CdTe (F-43m) with Br on 6.25% of the Te sites (9.0×10²⁰ cm⁻³), periodic array of neutral dopants, at the undoped r2SCAN+rVV10 lattice, no spin-orbit coupling
functional: HSE06 on r2SCAN geometries
remark: not checked against measurements; the sampled k-points may miss some valleys
Fermi energy above the conduction band edge for jellium doping of the pure host to the same electron density: 1.227 eV

wurtzite GaN (space group P63mc), interstitial F next to interstitial F, charge -1, Cs symmetry, local vibrational mode: the 3rd highest of 4 found about its light atoms, shared by the defect's F and F, in a phonon gap
functional: RPBE at r2SCAN's lattice
remark: its lab check passed, but had no case like this
wave number within the harmonic approximation: 402 cm-1

O vacancy close to the Si(001)/Si2N2O interface, d = 4.5 Å from interface 1 into a-Si2N2O, local coordination 2 × Si
functional: HISS
remark: one site in one model; shallow levels aren't counted
most stable charge state over the full Si bandgap: 0.00 e

a-SiO2 at a surface coverage of 4.1 OH/nm², reaction O-H* + O-SnMe(NMe2)2* → (O)2SnMe(NMe2)* + HNMe2 (later ligand exchange; following O-H* + SnMe(NMe2)3 → O-SnMe(NMe2)2* + HNMe2; the grafted Sn is bonded to one O of the surface), simulation cell of area 1.45 nm²
functional: transition-state theory on RPBE//r2SCAN+rVV10
remark: r2SCAN+rVV10 missed its lab check on barriers; a higher saddle may lie on the way; one patch of a glass that a learned potential made
log10 of the first-order rate constant for barrier crossing in 1/s at 100 °C: 10.0
log10 of the first-order rate constant for barrier crossing in 1/s at 200 °C: 10.4
log10 of the first-order rate constant for barrier crossing in 1/s at 300 °C: 10.7
log10 of the first-order rate constant for barrier crossing in 1/s at 400 °C: 10.9

Si diffusion along the Σ17 (530)[001] symmetric tilt grain boundary in bcc Mo
functional: DFT (PBEsol)
remark: the same calculation in r2SCAN missed its lab check
energy change on segregation from the lowest-energy site in bulk Mo (negative if energetically favourable): -0.52 eV

surface reaction HCOOH* → COOH* + H* over Ru(10-15) in the presence of 1.8 adsorbed acac groups per nm², 1.69 nm² cell, acac: acetylacetonate
functional: optB88-vdW//rev-vdW-DF2
remark: the same calculation in rev-vdW-DF2 missed its lab check on clean surfaces' barriers; any barrier to entering the layer is left out; the saddle is mainly another motion than the bond's breaking
E_TS relative to the gas-phase reactant: -1.26 eV

H_i near the a-HfO2/1L-WSe2 interface, distance to interface 2 = 5.6 Å, in a-HfO2, CN(O) = 1 at q = +1, CN(Hf) = 3 at q = -1
functional: HSE06+D3(BJ)
remark: one site in one model; one charge is only metastable; this method missed its lab check; includes rebonding
vertical trap level above E_V of monolayer WSe2 for charge 0 to -1: 1.99 eV
reorganisation energy released in charge state -1 after vertical charge transition from 0: 2.23 eV
ΔQ (0/-1): 15.4 amu^½ Å

first-order saddle point along the gas-phase silylation pathway from MoOF4 + SiHCl3 to MoO(SiCl3)F3 + HF, singlet reaction channel
functional: ωB97X-V
modulus of the imaginary frequency ω‡: 1240 cm-1
internuclear distance R(Mo–H) of the additional bond between the two reactant fragments: 1.98 angstrom
Mo–H Mayer BO (additional inter-reactant bond): 0.20
sum of Hirshfeld atomic charges Σq over the fragment from reactant 1: -0.05 e